Calculated properties

With r2SCAN molecular dynamics, we obtain for the recoil ejection of HfF from the surface of fluorinated monoclinic HfO2(-111) at a coverage of 18.3 F nm⁻² (22.28 eV recoil along the outward surface normal applied to HfF as a unit, bridging ligands included, 3 Hf-O, 3 Hf-F and 1 F-Hf surface bonds, Hf 2.23 Å beneath the topmost atom, 1.31 nm² supercell, T = 0 K, single MD trajectory, fragment taken as the kicked atoms with any ligands carried along, less any that detached) a rise of the departing fragment (at 12.83 fs) of 0.59 Å, a rise of the departing fragment (at 23.14 fs) of 1.03 Å, a rise of the departing fragment (at 36.39 fs) of 1.55 Å, a rise of the departing fragment (at 50.23 fs) of 2.07 Å, a rise of the departing fragment (at 65.19 fs) of 2.57 Å and a rise of the departing fragment (at 82.41 fs) of 3.05 Å.
With r2SCAN molecular dynamics, we obtain for the recoil ejection of F from the surface of Si0.5Ge0.5(100)-(2 × 1) with singly H-capped dimer atoms and 4.9 × 10¹⁴ cm⁻² of H replaced by F (kick along the outward normal to the F atom, which has 1 F-Si bond to the surface and is outermost, 1.22 nm² cell at 0 K, one trajectory after a recoil of 5.167 eV, the departing fragment being the kicked atoms with any ligands that hung on them, less any that have broken away) (remark: may be off, as the trajectory didn't conserve energy well) a rise of the departing fragment (at 7.72 fs) of 0.53 Å, a rise of the departing fragment (at 16.59 fs) of 1.02 Å, a rise of the departing fragment (at 48.09 fs) of 1.52 Å, a rise of the departing fragment (at 67.59 fs) of 2.02 Å and a rise of the departing fragment (at 193.59 fs) of 2.50 Å.
Calculations on the recoil ejection of Si(OH) from the surface of amorphous Si2N2O with 1.7 NH2, 3.4 OH and 3.4 NH per nm² (kick along the outward normal to the group Si(OH) as a whole, which has 1 Si-O and 2 Si-N bonds to the surface and whose Si lies 2.26 Å below the highest atom, 1.18 nm² cell at 0 K, one trajectory after a recoil of 21.47 eV, the departing fragment being the kicked atoms with any ligands that hung on them, less any that have broken away) with r2SCAN molecular dynamics (remark: a learned potential made the glass) yield a rise of the departing fragment (at 67.68 fs) of 3.51 Å, a rise of the departing fragment (at 87.48 fs) of 4.03 Å, a rise of the departing fragment (at 105.2 fs) of 4.51 Å and a rise of the departing fragment (at 126.77 fs) of 5.02 Å.